First-principles data

r2SCAN+rVV10 run on short-circuited Pt(111)/Hf0.5Zr0.5O2(111)/Pt(111) capacitor with the film in the ferroelectric Pca2_1 phase, 6 cation planes thick, ordered alloy, fcc Pt strained to fit the film, abrupt single-domain model, polarization counted from cubic fluorite, with Nb in place of all the outermost cations and 1/2 O added for each outermost cation at its top interface, polarized away from the top interface, at the interface that the polarization points toward (remark: not checked against measurements; an electrode reconstructed) finished: areal density of contacts from the film's Zr to the electrode's Pt = 13.3 per nm², shortest length of contacts from the film's Zr to the electrode's Pt = 2.87 Å, mean length of contacts from the film's Zr to the electrode's Pt = 3.24 Å